## AuMg3RbTe4 in R-3m
HSEsol results
remark: without LO-TO splitting
highest Γ-point phonon frequency: 286 cm-1